Calculated properties

Within PBEsol, an isolated sheet of TaMoS4 is found to have a N(E) within ~0.4 eV of EF of 0.432 states/eV per atom. B substituting for C (BC) (next to 3 Mo and 3 Nb) in trigonal NbWMoC3 (space group P3m1) (substituted fraction x = 1/12) was studied in PBE, where its N(E) within ~0.4 eV of EF equals 0.448 states/eV per atom. Within rSCAN, Heusler LiAg2Sn (space group Fm-3m) is found to have a N(E) within ~0.4 eV of EF of 0.239 states/eV per atom. Mg substituting for Zn (MgZn) (next to 9 Al and 3 Zn) in monoclinic Zn3Al5 (space group P2/m) (Mg doping level: 16.7%) was studied in PBEsol, where its N(E) within ~0.4 eV of EF equals 0.351 states/eV per atom. Pt substituting for Pd (PtPd) in orthorhombic Fe3CoPdNi (space group Amm2) (Pt doping level: 25%) was studied in AM05, where its N(E) within ~0.4 eV of EF equals 0.970 states/eV per atom, its near-EF spin polarization equals -53.90 %, its net μ_spin per cell equals 42.43 Bohr magnetons and its maximum spin magnetic moment on a single atom equals 2.803 Bohr magnetons. Au substituting for Rh (AuRh) in tetragonal RhCuAl4 (space group I422) (substituted fraction x = 1/4) was studied in rSCAN, where its N(E) within ~0.4 eV of EF equals 0.364 states/eV per atom. A neutral single vacancy (VW) in body-centered cubic W (calculated in a cell of 32 atoms) was studied in PBE, where its N(E) within ~0.4 eV of EF equals 0.465 states/eV per atom. hexagonal Pt6Si2Ge (space group P-6) was studied in LAK, where its N(E) within ~0.4 eV of EF equals 0.211 states/eV per atom. A neutral Mo vacancy in A15 Mo3Ga (space group Pm-3n) (32-atom cell) was studied in LAK, where its N(E) within ~0.4 eV of EF equals 0.536 states/eV per atom. Within rev-vdW-DF2, trigonal PtTe2 (space group P-3m1) is found to have a N(E) within ~0.4 eV of EF of 0.365 states/eV per atom. monoclinic Sn2Si4C5Ge (space group Pm) was studied in revTPSS, where its N(E) within ~0.4 eV of EF equals 0.087 states/eV per atom. orthorhombic Ag3Al5 (space group Amm2) was studied in PBEsol, where its N(E) within ~0.4 eV of EF equals 0.346 states/eV per atom. Within PBE+D3(BJ), neutral B at an interstitial site (B_i) in trigonal ordered NbS0.5Se1.5 (space group P3m1) (calculated in a cell of 24 atoms) (remark: doubtful) is found to have a N(E) within ~0.4 eV of EF of 0.485 states/eV per atom. Pt4Ni4Ge3Si5 (space group Pm) was studied in r2SCAN, where its N(E) within ~0.4 eV of EF equals 0.262 states/eV per atom. Within r2SCAN+D3(BJ)-ATM, Sc substituting for Hf (ScHf) in orthorhombic HfTiGe2Si2 (space group F222) (Sc doping level: 25%) is found to have a N(E) within ~0.4 eV of EF of 0.351 states/eV per atom. monoclinic ordered W0.25Mo0.75N (space group Cm) was studied in r2SCAN, where its N(E) within ~0.4 eV of EF equals 0.354 states/eV per atom.